First-principles data

Formula	Case	Functional	Remark	¹⁷O C_Q [MHz]
a-InGaZnO4 obtained at a quenching rate of 3 K ps⁻¹	O atom (bonded to 1 In, 1 Ga and 1 Zn; to 1 In, 2 Ga and 1 Zn without the defect; 3.65 Å from the defect) at an O vacancy (charge +2; the missing O was bonded to 1 In, 1 Ga and 2 Zn; nearest metals Zn at 1.8 Å, Zn at 1.8 Å, Ga at 2.7 Å, In at 3.0 Å and Zn at 3.0 Å)	HSE06 on r²SCAN geometries	such values missed their lab check; a learned potential made the glass; includes a lasting rearrangement of the glass; the sign means little, as η is near 1	3.06